Simulation summary

r2SCAN on r2SCAN+rVV10 geometries gives a vacuum-separated Hf<sub>0.5</sub>Zr<sub>0.5</sub>O<sub>2</sub> (010) slab containing 6 cation planes and constructed from the non-centrosymmetric orthorhombic structure (space group Pca2_1) (slab with 1 additional O per side in a 27 Å² cell forming surface peroxide, c as the polar axis, Hf planes alternating with Zr planes) (remark: not checked against measurements; the bare film is only metastable) an E<sub>ads</sub> per O bound as peroxide (vs. bare film + O<sub>2</sub>, negative if favorable) of 0.084 eV.

r2SCAN+rVV10 predicts that the etch step (*Ge)SiHF2 → *GeF + SiHF(g) (SiHF leaving) on Ge(111) with a monolayer of H (one on each outermost Ge atom) (supercell cross-section 1.25 nm²) (remark: the saddle covers only part of the step; the saddle may be that of another motion) has a ZPE correction to E<sub>a</sub> of -0.08 eV.